Simulation summary

crystal & system & theory & remark & result \\
\hline
amorphous InGaZnO4 with 6.9 OH per nm² & band of the O-H stretch of OH bonded to Ga (one mode per cell) at the reacting site after the step O-SiH2(NHtBu)* + H2O → O-SiH2(OH)* + tBuNH2 (earlier: SiH2(NHtBu)2 binds at O-H and loses NHtBu as tBuNH2), 1.2 nm² cell & r²SCAN+rVV10 & not checked against measurements; one small patch, and a learned potential made the glass; the product may have lower forms & surface-normal component of the infrared intensity per cell 2.3 km/mol \\
near-interfacial H_i defect in a heterostructure of a-Al$_{2}$O$_{3}$ on bixbyite In$_{2}$O$_{3}$(001) & 4.9 Å into the amorphous Al2O3 from interface 2, bonded to 1 O at charge +1, bonded to 2 Al at charge -1 & HSE06 & one site in one model; one charge is only metastable; its depth differs with its charge; this method missed its lab check & ε(+1/-1) − E$_{VBM}$ of bixbyite In$_{2}$O$_{3}$ 3.91 eV; transition level below conduction band of bixbyite In2O3 (+1/-1) -1.31 eV; thermodynamic charge-state transition energy (+1/-1) measured from the valence band top of amorphous Al$_{2}$O$_{3}$ 3.64 eV; E$_{CBM}$(a-Al$_{2}$O$_{3}$) − ε(+1/-1) 1.79 eV \\